PBEsol on r2SCAN+rVV10 geometries gives perovskite-phase SrTiO3 with 1 calcium substituted for titanium and 1 oxygen vacancy for every 4 formula units (lowest-energy configuration found, zero stress, space group Cm, pseudocubic axes with a ≤ b ≤ c) (remark: not checked against measurements; the perovskite cell is partly reconstructed) a mean Born dynamical charge of calcium in the a direction of 2.56 e, an average Z*_bb(Ca) of 2.48 e, a site-averaged BEC of Ca along c of 3.33 e, a mean Born dynamical charge of oxygen in the a direction of -2.70 e, an average Z*_bb(O) of -2.63 e and a site-averaged BEC of O along c of -2.50 e.